[DFT-HSE06] RuO3 in #182: calculated band gap = 0.00 eV
[r²SCAN+rVV10] Ga2GeO5 in #14: atomic volume = 12.1 Å³ per atom